Simulation summary

CrRu3 (P63/mmc), no spin; DFT-r2SCAN; crystal density 11.32 g/cm^3; atomisation energy per atom 5.50 eV atom⁻¹; N(E_F) 1.048 per eV per atom
titanium tantalum oxide Ti2TaO6 (P-421m); r²SCAN+U; formation energy -3.26 eV atom⁻¹